Calculated properties

1. (100) tetragonal ZrTaRu surface (I4mm), 11.1 Å film: HSE06 E_vac − EF 3.8 eV
2. monoclinic InGa₃NAs₃ (Pm), neutral gallium monovacancy (V_Ga) (next to 4 As), 32-atom cell, from the pure elements: HSE06 (remark: doubtful: it includes the strain energy of another functional's geometry) defect formation energy 2.0 eV
3. Bi5SbS4Te5 (Cm), sheet, 1 layer: rVV10 conduction-band effective mass 0.11 m0
4. (112̄0) rhombohedral PtAgCu₅Al surface (R3m), 4.2 Å film: HSE06 (remark: doubtful: it includes the strain energy of another functional's geometry) E_surf 1.2 J/m^2